First-principles data

Compound & Case & Functional & Remark & Result \\
\hline
hydrogenated amorphous silicon carbonitride (a-SiCN:H, 39 at.% H, Si$_{36}$N$_{22}$C$_{28}$H$_{54}$ cell) & reaction Si-H + CH3OH → Si-OCH3 + H2 of one molecule with one Si-H bond, at one 1.5 Å bond picked as typical, with the attacked Si bonded to 1 H, 1 N and 2 C, and the leaving H to 1 Si, with the molecule beside it, before it reacts & r²SCAN+rVV10 & the glass is a bond-switching model & QTAIM charge of the attacked Si center 2.77 e; net Bader charge on the departing H -0.68 e; Bader charge of the oxygen from the molecule -1.17 e; net atomic charge of the transferred H from Bader analysis 0.59 e \\
organosilicate glass (SiCOH) with CH3/Si = 2/3 (Si$_{27}$C$_{18}$O$_{45}$H$_{54}$ model) & reaction Si-CH3 + CH3OH → Si-OCH3 + CH4 of one molecule with one Si-CH3 bond, one bond picked for low TS energy, initial length 1.83 Å, attacked Si coordination: 3 O + 1 C, leaving C coordination: 3 H + 1 Si (111°, 111°, 111° to the bond), values for the product & r²SCAN+rVV10 & the glass is a bond-switching model & QTAIM charge of the attacked Si center 3.26 e; Bader charge of the oxygen from the molecule -1.39 e \\